Computed values

zinc-blende ZnSe (under biaxial strain of -1.5% in the (110) plane) was studied in HSE06@PBE, where its calculated band-gap energy equals 2.38 eV. Experiment gives unstrained ZnSe (F-43m) a band gap of 2.7 eV (bulk).

A 2D form of bismuth indium selenide BiInSe3 was studied in DFT-PBE (remark: doubtful: the k-points may have missed a band edge, or a crossing of bands), where its E_vac − E_VBM equals 5.93 eV.

Within DFT-PBEsol, cubic BiFeCaPbO6 (F-43m, No. 216) is found to have an E_f of -1.41 eV/atom.

Within PET-OMAD-S+D3(BJ) (machine-learned potential), hexagonal Ga3AlB4N4P4 (P-6m2, No. 187) (remark: without LO-TO splitting) is found to have a highest-frequency Γ mode without LO–TO splitting of 979 cm⁻¹.

trigonal barium potassium sulfide BaK2S2 (P-3m1, No. 164) was studied in DFT-PBE, where its bulk modulus B equals 25 GPa.

InBNAs (R3m) was studied in DFT-PBEsol, where its E_f equals -0.13 eV/atom.

hexagonal platinum silicide Pt2Si3 (P6_3/mmc, No. 194) (under biaxial strain of -1.5% in the (0001) plane) was studied in MACE-MPA-0 (machine-learned potential), where its lowest Γ-point phonon frequency excluding acoustic modes (imaginary reported as negative) equals 43.97 cm⁻¹.

orthorhombic barium dichloride (Pnma, No. 62) (under biaxial strain of -1.2% in the (001) plane) was studied in DFT-PBEsol, where its energy relative to the unstrained structure equals 1.483 meV/atom and its average in-plane normal stress (+ tensile, − compressive) equals -0.643 GPa.